Crystal; Symmetry; Case; Method; Remark; Result
Li2Zr5S8; C2/m; -; r²SCAN, for the best-conducting or the mean polarisation; -; energy of the lowest plasmon for the best-conducting or the mean polarisation 2.21 eV
LiMg2In2; I4/mmm; -; r²SCAN, for the best-conducting or the mean polarisation; -; energy of the lowest plasmon for the best-conducting or the mean polarisation 11.41 eV
NaWO3; Pm-3m; -; r²SCAN, for the best-conducting or the mean polarisation; -; energy of the lowest plasmon for the best-conducting or the mean polarisation 2.58 eV
Ba2Pt4Sb2S; P-3m1; wavelength: 633, thickness: 10; PBEsol, for the best-conducting or the mean polarisation; above a zero of ε1 at 2.41 eV that is too damped to count; energy of the lowest plasmon for the best-conducting or the mean polarisation 11.32 eV
KNaSn; P6_3/mmc; -; r²SCAN+rVV10, for the best-conducting or the mean polarisation; -; energy of the lowest plasmon for the best-conducting or the mean polarisation 9.44 eV
OsO2Cl; P4/mmm; -; r²SCAN, for the best-conducting or the mean polarisation; -; energy of the lowest plasmon for the best-conducting or the mean polarisation 5.83 eV
AcSbTe; I4/mmm; -; r²SCAN, for the best-conducting or the mean polarisation; -; energy of the lowest plasmon for the best-conducting or the mean polarisation 12.95 eV
Y2Mo3Si4; P2_1/c; -; r²SCAN, for the best-conducting or the mean polarisation; above a zero of ε1 at 6.46 eV that is too damped to count; energy of the lowest plasmon for the best-conducting or the mean polarisation 18.84 eV
Li2NiRu3Si2; P-4m2; wavelength: 633, thickness: 10; r²SCAN, for the best-conducting or the mean polarisation; -; energy of the lowest plasmon for the best-conducting or the mean polarisation 22.06 eV
Y3Pd2Pt4In3; I4/mmm; -; r²SCAN, for the best-conducting or the mean polarisation; above a zero of ε1 at 2.62 eV that is too damped to count; energy of the lowest plasmon for the best-conducting or the mean polarisation 12.22 eV
palladium monogermanide (PdGe); Pm-3m; wavelength: 800, thickness: 10; PBEsol, for the best-conducting or the mean polarisation; -; energy of the lowest plasmon for the best-conducting or the mean polarisation 11.52 eV
Li2AuAl; F-43m; -; r²SCAN, for the best-conducting or the mean polarisation; -; energy of the lowest plasmon for the best-conducting or the mean polarisation 3.26 eV
SnNb2CCl2; P-3m1; wavelength: 633, thickness: 10; PBEsol, for the best-conducting or the mean polarisation; -; energy of the lowest plasmon for the best-conducting or the mean polarisation 9.86 eV
ZrRhCu2; I4/mmm; -; r²SCAN, for the best-conducting or the mean polarisation; above a zero of ε1 at 1.07 eV that is too damped to count; energy of the lowest plasmon for the best-conducting or the mean polarisation 15.12 eV
NaHf2S4; P2/m; -; r²SCAN, for the best-conducting or the mean polarisation; -; energy of the lowest plasmon for the best-conducting or the mean polarisation 1.50 eV
Mg3Hg; P63/mmc; -; r²SCAN, for the best-conducting or the mean polarisation; -; energy of the lowest plasmon for the best-conducting or the mean polarisation 10.32 eV
PdBi2; Fm-3m; -; r²SCAN+rVV10, for the best-conducting or the mean polarisation; -; energy of the lowest plasmon for the best-conducting or the mean polarisation 14.30 eV
CaSn; Cmcm; -; r²SCAN, for the best-conducting or the mean polarisation; -; energy of the lowest plasmon for the best-conducting or the mean polarisation 0.76 eV
C15 CaAl2; -; wavelength: 250, thickness: 10; PBEsol, for the best-conducting or the mean polarisation; -; energy of the lowest plasmon for the best-conducting or the mean polarisation 12.81 eV
CaSn2Sb2Te; P4/nmm; -; r²SCAN, for the best-conducting or the mean polarisation; above a zero of ε1 at 4.63 eV that is too damped to count; energy of the lowest plasmon for the best-conducting or the mean polarisation 14.71 eV
Na2InSn; Pmmm; -; r²SCAN+rVV10, for the best-conducting or the mean polarisation; -; energy of the lowest plasmon for the best-conducting or the mean polarisation 3.24 eV
Pb2CdAuO6; Cmmm; wavelength: 633, thickness: 200; PBEsol, for the best-conducting or the mean polarisation; -; "energy of the lowest plasmon for the best-conducting or the mean polarisation 1.29 eV; photon energy at which transitions between bands give an ε2 of 1 for the best-conducting or the mean polarisation 0.33 eV"
AgTe2; P2_1/c; wavelength: 633, thickness: 10; r²SCAN+rVV10, for the best-conducting or the mean polarisation; -; energy of the lowest plasmon for the best-conducting or the mean polarisation 16.91 eV
Ba3VPt4; I-43m; wavelength: 633, thickness: 10; r²SCAN, for the best-conducting or the mean polarisation; -; energy of the lowest plasmon for the best-conducting or the mean polarisation 9.55 eV
BaMg3Zn2; P6/mmm; -; r²SCAN, for the best-conducting or the mean polarisation; -; energy of the lowest plasmon for the best-conducting or the mean polarisation 10.06 eV
CaLu3Pd4; Im-3m; wavelength: 633, thickness: 10; PBEsol, for the best-conducting or the mean polarisation; -; energy of the lowest plasmon for the best-conducting or the mean polarisation 10.71 eV
PbNbS2; P6_3/mmc; -; r²SCAN, for the best-conducting or the mean polarisation; -; energy of the lowest plasmon for the best-conducting or the mean polarisation 8.92 eV
TiPt2Al3; Pn-3m; -; r²SCAN, for the best-conducting or the mean polarisation; above a zero of ε1 at 1.57 eV that is too damped to count; energy of the lowest plasmon for the best-conducting or the mean polarisation 15.88 eV
CaIrSb; Pnma; -; r²SCAN, for the best-conducting or the mean polarisation; -; energy of the lowest plasmon for the best-conducting or the mean polarisation 16.35 eV
NaLiPd2; P-6m2; wavelength: 633, thickness: 10; r²SCAN, for the best-conducting or the mean polarisation; -; energy of the lowest plasmon for the best-conducting or the mean polarisation 7.20 eV
alpha-gold monoselenide; C2/m; -; r²SCAN+rVV10, for the best-conducting or the mean polarisation; -; energy of the lowest plasmon for the best-conducting or the mean polarisation 10.12 eV
SrPt3B2; P6/mmm; -; r²SCAN, for the best-conducting or the mean polarisation; -; energy of the lowest plasmon for the best-conducting or the mean polarisation 3.66 eV